At the DFT (PBEsol) level, lithium tetrabromopalladate(II) (P4/mmm, no. 123) shows a hole mass (harmonic mean over directions) of 1.276 m_e.

According to DFT (PBEsol), ZnSiO3 (Cm) (-2% biaxial strain in the (001) plane) (remark: doubtful) has a hole mass (harmonic mean over directions) of 1.426 m_e.

At the r²SCAN+rVV10 level, PbBi2TiO6 (R32, no. 155) (pressurized to 6 GPa) shows a hole mass (harmonic mean over directions) of 0.703 m_e.

At the GLLB-SC level, W3MoS2Se6 (P3m1, no. 156) (+1.6% biaxial strain parallel to (0001)) shows a hole mass (harmonic mean over directions) of 0.985 m_e.

According to r2SCAN meta-GGA, SnGeN2 (Ima2, no. 46) (+0.5% biaxial strain parallel to (001)) has a hole mass (harmonic mean over directions) of 0.532 m_e.

At the DFT (PBEsol) level, CsPbIClBr (Pmmm, no. 47) shows a hole mass (harmonic mean over directions) of 0.140 m_e, a shear modulus (Hill average) of 8.65 GPa, a Young's modulus (Hill average) of 22.82 GPa, a Poisson's ratio (Hill average) of 0.320 and a longitudinal speed of sound in a polycrystal of 2.651 km/s.

According to AM05, Cs2PbGeI6 (P4/mmm) has a hole mass (harmonic mean over directions) of 0.107 m_e.

According to DFT (PBE), a sheet of As2SeS2 has a hole mass (harmonic mean over directions) of 0.867 m_e.

At the DFT (PBEsol) level, In3AlP2As2 (Cm) (+3% biaxial strain in the (100) plane) shows a hole mass (harmonic mean over directions) of 0.342 m_e, an energy relative to the unstrained cell of 17.75 meV/atom and a mean in-plane stress, positive in tension of 3.754 GPa.

At the DFT (PBEsol) level, SrCaTi2O6 (Cmcm) (+1% biaxial strain in the (001) plane) (remark: doubtful) shows a hole mass (harmonic mean over directions) of 1.664 m_e.

According to DFT (PBE), Cd3AlGaSnO8 (Cm, no. 8) (+2% (010) biaxial strain, out-of-plane dimension fixed) (remark: doubtful) has a hole mass (harmonic mean over directions) of 2.678 m_e.

According to DFT (PBEsol), GeSi3O8 (Immm) has a hole mass (harmonic mean over directions) of 1.239 m_e.

At the rev-vdW-DF2 level, WMo3Se8 (Pmm2, no. 25) shows a hole mass (harmonic mean over directions) of 0.979 m_e.

At the DFT (PBEsol) level, Cs2PbCdCl6 (P4/mmm, no. 123) (+0.5% biaxial strain parallel to (001)) shows a hole mass (harmonic mean over directions) of 0.249 m_e, an energy relative to the unstrained cell of 0.226 meV/atom and a mean in-plane stress, positive in tension of 0.312 GPa.

At the rSCAN level, Sc3Al2BN6 (P3m1, no. 156) shows a hole mass (harmonic mean over directions) of 1.811 m_e.

According to r2SCAN meta-GGA, CuGaSiO4 (I212121, no. 24) (pressurized to 3 GPa) (remark: doubtful) has a hole mass (harmonic mean over directions) of 7.985 m_e.